bare Mo(110), band of the wag of H bonded to Mo and Si (one mode per cell) at the reacting site after the step SiH3(NiPr2) → SiH3* + NiPr2*, 1.1 nm² cell by rev-vdW-DF2 (remark: such values missed their lab check in r2SCAN+rVV10; the product may have lower forms) → ν̃_harm 341 cm^-1